* simple cubic Ge (Pm$\bar{3}$m): SCAN (remark: doubtful) mean density of states in a window of roughly ±0.2 eV centred on E$_F$ 0.448 states/eV per atom, mean Fermi velocity ⟨v$_F$⟩ 14.86 10⁵ m/s
* GaCo$_3$Fe$_2$ (P4/mmm): PBEsol mean density of states in a window of roughly ±0.2 eV centred on E$_F$ 0.525 states/eV per atom, spin polarization near E$_F$ -32.64 %, largest atomic spin magnetic moment 2.725 Bohr magnetons
* InTi$_2$C (P6$_3$/mmc), +1.5% (11$\bar{2}$0) biaxial strain, out-of-plane dimension fixed: PBEsol mean density of states in a window of roughly ±0.2 eV centred on E$_F$ 0.314 states/eV per atom, strain energy 6.516 meV per atom, average in-plane stress (tensile positive) 4.743 GPa
* TaSiC2 (P3m1): WC mean density of states in a window of roughly ±0.2 eV centred on E$_F$ 0.485 states/eV per atom, mean Fermi velocity ⟨v$_F$⟩ 3.364 10⁵ m/s